DFT results

Crystal, Symmetry, System, Functional, Remark, Result
intermetallic Gd₂Li₂In, P4/mbm, -, PBEsol, -, elastic constant C13 23.86 GPa; elastic constant C33 68.47 GPa; elastic constant C44 23.15 GPa; largest on-site spin moment 7.289 μB; νH 0.316
intermetallic MnFe₂Pt₉, P4/mmm, -, PBEsol, not the ground state, elastic constant C13 203.4 GPa; elastic constant C33 351.1 GPa; elastic constant C44 123.1 GPa; largest on-site spin moment 3.785 μB; νH 0.326; polycrystalline longitudinal sound velocity 4.584 km/s
intermetallic MgTaRh₂, P4/mmm, -, PBEsol, -, elastic constant C13 128.3 GPa; elastic constant C33 148.8 GPa; elastic constant C44 77.73 GPa; νH 0.362; polycrystalline longitudinal sound velocity 4.079 km/s; aggregate shear-wave velocity VS 1.895 km/s
Mg2AuAlTe4, I-42m, -, vdW-DF-cx, -, elastic constant C13 37.35 GPa; elastic constant C33 52.61 GPa; elastic constant C44 16.41 GPa; νH 0.372; polycrystalline longitudinal sound velocity 3.402 km/s; aggregate shear-wave velocity VS 1.536 km/s
ordered Cs₀.₅K₀.₅CaP, P4mm, -, PBEsol, -, elastic constant C13 17.25 GPa; elastic constant C33 40.29 GPa; elastic constant C44 3.15 GPa; median photon energy hν for optical transitions 3.849 eV; νH 0.336
Fe7Sn, I4/mmm, -, PBEsol, -, elastic constant C13 156.9 GPa; elastic constant C33 210.6 GPa; elastic constant C44 126.9 GPa; largest on-site spin moment 2.488 μB; νH 0.309; polycrystalline longitudinal sound velocity 5.682 km/s
strontium gallium platinum oxide (SrGa₂PtO₆), R3̄, -, PBEsol, -, elastic constant C13 51.85 GPa; elastic constant C33 153.3 GPa; elastic constant C44 29.66 GPa; median photon energy hν for optical transitions 6.923 eV; νH 0.294; polycrystalline longitudinal sound velocity 5.390 km/s
Mn7Co, R-3m, -, r2SCAN, -, elastic constant C13 22.28 GPa; elastic constant C33 219.8 GPa; elastic constant C44 37.83 GPa; largest on-site spin moment 3.905 μB; νH 0.268; polycrystalline longitudinal sound velocity 4.927 km/s
cesium cadmium arsenide (Cs₄CdAs₂), R3̄m, -, r2SCAN, -, elastic constant C13 6.23 GPa; elastic constant C33 28.17 GPa; elastic constant C44 3.31 GPa; νH 0.318; polycrystalline longitudinal sound velocity 2.231 km/s; aggregate shear-wave velocity VS 1.153 km/s
scandium zirconium phosphide (ScZrP₂), R3̄m, -, r2SCAN, -, elastic constant C13 82.57 GPa; elastic constant C33 195.5 GPa; elastic constant C44 98.17 GPa; νH 0.235; polycrystalline longitudinal sound velocity 7.132 km/s; aggregate shear-wave velocity VS 4.196 km/s
cadmium iridium fluoride (CdIrF₆), R3̄, -, PBEsol, -, elastic constant C13 24.38 GPa; elastic constant C33 55.35 GPa; elastic constant C44 25.70 GPa; largest on-site spin moment 0.552 μB; νH 0.265; polycrystalline longitudinal sound velocity 2.624 km/s
Co4AgAl5, P4/mmm, -, PBEsol, -, elastic constant C13 137.5 GPa; elastic constant C33 186.3 GPa; elastic constant C44 103.5 GPa; largest on-site spin moment 0.216 μB; νH 0.290; polycrystalline longitudinal sound velocity 6.413 km/s
calcium titanium chloride (CaTiCl₆), R3̄, -, r2SCAN, -, elastic constant C13 15.74 GPa; elastic constant C33 43.57 GPa; elastic constant C44 20.67 GPa; median photon energy hν for optical transitions 6.402 eV; νH 0.230; polycrystalline longitudinal sound velocity 4.012 km/s
ordered Fe₃Ga₀.₅In₀.₅, P4/mmm, in the unit cell of Fe₆GaAl, r2SCAN, -, elastic constant C13 188.4 GPa; elastic constant C33 255.3 GPa; elastic constant C44 147.2 GPa; largest on-site spin moment 2.570 μB; νH 0.351
intermetallic NbMnPd₆, P4/mmm, at 10 GPa, PBEsol, -, elastic constant C13 202.2 GPa; elastic constant C33 340.7 GPa; elastic constant C44 142.3 GPa; largest on-site spin moment 3.978 μB; νH 0.314; polycrystalline longitudinal sound velocity 5.814 km/s
ReMo₃S₇Se, P3m1, -, rVV10, -, elastic constant C13 15.57 GPa; elastic constant C33 57.99 GPa; elastic constant C44 14.76 GPa; largest on-site spin moment 0.422 μB; νH 0.260
Mn2Pd3Ge, P-3m1, at 6 GPa, HSE06, -, elastic constant C13 111.9 GPa; elastic constant C33 277.7 GPa; elastic constant C44 31.02 GPa; largest on-site spin moment 4.399 μB; νH 0.392; polycrystalline longitudinal sound velocity 4.764 km/s
sodium iridium sulfide (NaIrS₂), P3̄m1, -, vdW-DF-cx, -, elastic constant C13 40.23 GPa; elastic constant C33 98.15 GPa; elastic constant C44 29.94 GPa; νH 0.276; polycrystalline longitudinal sound velocity 4.546 km/s; aggregate shear-wave velocity VS 2.529 km/s
intermetallic Mn₃FeCo₄, P4/mmm, -, rVV10, -, "elastic constant C13 141.3 GPa; elastic constant C33 297.9 GPa; elastic constant C44 128.9 GPa; largest on-site spin moment 2.868 μB; E_MCA (positive: easy axis, negative: easy plane) 0.000 meV atom⁻¹; volumetric magnetocrystalline anisotropy Kmc (positive for easy axis, negative for easy plane) -0.005 MJ/m³"
Ga₂Se₂S, R3m, -, vdW-DF-cx, "doubtful: the cells may differ in a second way, such as a distortion that only some of them made, so their differences needn't come from the stated change", elastic constant C13 18.94 GPa; elastic constant C33 51.35 GPa; elastic constant C44 11.45 GPa
TiNBr (titanium nitride bromide), R3̄m, in the unit cell of ZrNBr, MACE-MPA-0+D3(BJ) (machine-learned potential), doubtful: the result may have an error that comes from the set-up or the analysis, elastic constant C13 4.27 GPa
intermetallic W₂CoPt₂Ni, P4mm, in the unit cell of Fe₂CoPt₂Ni, r2SCAN, -, elastic constant C13 312.9 GPa; elastic constant C33 493.2 GPa; elastic constant C44 230.7 GPa; largest on-site spin moment 1.938 μB; νH 0.308; polycrystalline longitudinal sound velocity 5.658 km/s
intermetallic CoNi₅In₂, I4/mmm, -, HISS, doubtful: the cell isn't fully relaxed, elastic constant C13 94.50 GPa; elastic constant C33 131.3 GPa; elastic constant C44 79.26 GPa; largest on-site spin moment 1.999 μB; νH 0.327; polycrystalline longitudinal sound velocity 4.335 km/s
Fe3CoNi12, P4/mmm, -, PBEsol, -, elastic constant C13 181.7 GPa; elastic constant C33 322.8 GPa; elastic constant C44 153.9 GPa; largest on-site spin moment 2.863 μB; νH 0.289; polycrystalline longitudinal sound velocity 6.442 km/s